- ordered Ba0.25Sr0.75O [Pm-3m, no. 221]: HSE06 (remark: doubtful: it includes the strain energy of another functional's geometry) E_mix (ref. SrO and BaO, both Fm-3m) 37.73 meV atom⁻¹